First-principles data

At the r2SCAN level, Y2PtIn8 (space group P4/mmm, No. 123) (remark: metallic, and in good metals electrons carry most of the heat) shows a bulk/shear modulus ratio of 2.32, a longitudinal sound velocity vL of 3.67 km/s, a transverse sound velocity of 1.92 km/s, an average acoustic velocity of 2.15 km/s, a characteristic Debye temperature Θ of 222 K and a minimal lattice thermal conductivity (k_min) of 0.50 W/mK.
At the r2SCAN level, BaCu(CO3)2 (space group P-1, No. 2) shows an energy above the hull (EAH) of 17 meV atom⁻¹, a cohesive energy of 5.61 eV atom⁻¹ and a D_calc of 4.04 g/cc.
According to r²SCAN+rVV10, C2H8N4O4S2 (space group P-1, No. 2) has a shortest H–O bond length of 1.00 angstrom, a shortest H–N bond length of 1.01 angstrom, a shortest C–N bond length of 1.32 angstrom, a shortest O–S bond length of 1.46 angstrom and a shortest C–S bond length of 1.67 angstrom.
At the r2SCAN level, K2HBO2 (space group Cmc2_1, No. 36) shows an E_form of -1.70 eV atom⁻¹.
At the r2SCAN level, HfTiCAs (space group P63mc) shows an Im ε_inter at ħω = 3 eV of 14 and an Im ε_inter at ħω = 5 eV of 11.
According to r²SCAN+rVV10, K3ErTm2Se6 (space group C2/m) has a shortest Tm–Se bond length of 2.83 angstrom, a shortest Er–Se bond length of 2.84 angstrom and a shortest K–Se bond length of 3.25 angstrom.
At the r2SCAN level, PrVGe3 (space group P6_3/mmc, No. 194) shows a number of electrons in occupied 5d states per Pr atom of 2.2, a centre of gravity of the occupied Pr 5d states with respect to the Fermi energy of -3.35 eV, a number of electrons in occupied 3d states per V atom of 4.0, a centre of gravity of the occupied V 3d states with respect to the Fermi energy of -1.62 eV, a number of electrons in occupied 4s states per Ge atom of 1.4 and a centre of gravity of the occupied Ge 4s states with respect to the Fermi energy of -8.83 eV.
According to r2SCAN, YMg2Pd9 (space group P4/mmm, No. 123) has a product of resistivity and electron mean free path along the least favourable axis of 12.7 ×10⁻¹⁶ Ω m².
According to r2SCAN, Ni6AlB2 (space group Immm, No. 71) has a smallest boron–boron separation d_min of 1.81 angstrom, a shortest Ni–B bond length of 2.01 angstrom and a shortest Ni–Al bond length of 2.32 angstrom.
At the r2SCAN level, Pd5Au6Bi (space group Immm) shows a Vzz(Bi) of 42.1 ×10²¹ V/m², a ηQ(Bi) of 0.08, an abs(CQ) for Bi of 429 MHz and a highest NQR transition frequency for Bi of 71.5 MHz.
According to HSE06, V2Ru3Ge (space group Cmmm, No. 65) has a calculated energy band gap of 0.00 eV.
At the r2SCAN level, Sr2Rh3Sb (space group P6_3/mmc, No. 194) shows a colour parameter L* of 79, a CIE a* of -7, a b* value of 7 and a CIELAB chroma of 9.